Computed values

* trigonal Co1 Ni1 Pd1 in No. 156: MACE-MPA-0 (machine-learned potential) volume 12.7 Å³/atom
* monoclinic Ag1 Co5 Pd1 in No. 11: MACE-MPA-0 (machine-learned potential) volume 12.8 Å³/atom
* rhombohedral Co3 Fe2 Ni2 Pt1 in No. 160: revPBE (remark: doubtful: it includes the strain energy of another functional's geometry) alloy formation enthalpy from the R3m parent compounds FeCo₂Ni and FePt₂Ni 38.15 meV/atom
* rhombohedral S1 Se4 Zn5 in No. 160, (11-20) surface, 6.0 Å thin film: DFT (PBE) ionization potential (IP) 5.77 eV
* HfTi3O8 in Cmmm, neutral Ti vacancy (site 2 of 2), 24-atom cell: DFT-LDA (remark: doubtful: the moment doesn't fit the electron count, so bands are partly filled on this k-mesh) net magnetic moment of the simulation cell (spin only) 3.099 μB, highest spin moment of any atom 0.295 μB
* FeCoB2 in P21/m: PET-OMat-S (machine-learned potential) modulus of rigidity (Hill average) 144.3 GPa, E_Hill 369.4 GPa
* LuScY2O6 in Cm: r2SCAN meta-GGA electron effective mass 1.65 mₑ
* tetragonal Ir1 Sc1 Si3 in No. 107: DFT-LDA (remark: doubtful: it includes the strain energy of another functional's geometry) formation energy from the elements -0.67 eV atom⁻¹
* rhombohedral Mo1 S1 Te1 in No. 160, two-dimensional structure, thickness of 2 layers: PBE+D3(BJ) cleavage energy Ecl 0.79 J m⁻²
* trigonal C1 Si2 in No. 156, Oᵢ (q = 0) center, cell size N_atoms = 24: DFT (PBEsol) (remark: doubtful: the cells may differ in a second way, such as a distortion that only some of them made, so their differences needn't come from the stated change) DOS near EF (about ±0.4 eV) 0.165 states/eV per atom
* tetragonal N2 Sc1 Y1 in No. 123, (110) surface, 9.5 Å thin film: DFT-LDA (remark: doubtful: the gap is so narrow that the bands may be crossed or inverted) calculated smallest direct gap 0.048 eV
* SrSnP in P4/nmm, (100) surface, 4.3 Å film: DFT (PBEsol) E_vac − EF 3.42 eV
* cubic Ru1 Si2 in No. 225: DFT (PBE) (remark: doubtful) DOS near EF (about ±0.4 eV) 0.634 states/eV per atom
* rhombohedral C1 Mg1 Pb1 Se1 in No. 160, (11-20) surface, 5.9 Å thin film: DFT (PBEsol) (remark: doubtful: the cells may differ in a second way, such as a distortion that only some of them made, so their differences needn't come from the stated change) ionization potential (IP) 4.39 eV
* MoNbSe4 in P-6m2, W substituting for Mo, 1 in 4: optB88-vdW DOS near EF (about ±0.4 eV) 0.402 states/eV per atom
* Sn2PbSi in P21/m, (010) surface, 8.9 Å film: DFT (PBEsol) DOS near EF (about ±0.2 eV) 0.358 states/eV per atom
* chalcopyrite CuInS₂ in No. 122, (110) surface, 7.8 Å thin film: HSE06 hybrid DFT EA 4.04 eV; vs measured: CuInS2 (chalcopyrite, I-42d): electron affinity = 4.04 eV
* trigonal Ge2 Sb1 Sc1 Te5 in No. 156, Va_Te (q = 0) center (next to 3 Sc), 36-atom supercell, elemental reference states: r²SCAN+rVV10 ΔEf 3.49 eV
* orthorhombic Mg1 O2 Zn1 in No. 31, Zn_Mg (q = 0) center, +2% biaxial strain in the (001) plane (hexagonal {0001}), 32-atom supercell: DFT (PBEsol) calculated largest Eg near the Fermi energy 1.683 eV, calculated E_LUMO − E_HOMO 1.683 eV; vs measured: Mg0.5Zn0.5O (alloy): band gap = 4.5 eV (film)
* Ir1 O2, (100) thin film, approx. thickness 11 Å, S instead of the outermost O: DFT (PBE) DOS near EF (about ±0.2 eV) 0.620 states/eV per atom
* monoclinic Sb1 Se4 Ta1 in No. 8: PBE+D3(BJ) volume 24.1 Å³/atom
* rhombohedral Al6 C3 N2 in No. 166, Cl_N center, 1/6 substitution: DFT (PBE) unit cell dimension a 3.312 Å, cell length c 41.22 Å, ⟨d⟩ from the doped site to its 4 NNs 2.486 Å, relative change in mean atomic volume 4.050 %
* rhombohedral Ag3 Au1 in No. 166: PET-OMat-S (machine-learned potential) volume 17.8 Å³/atom
* antifluorite Rb₂S in No. 225: B3LYP calculated largest Eg near the Fermi energy 3.366 eV, calculated E_LUMO − E_HOMO 3.366 eV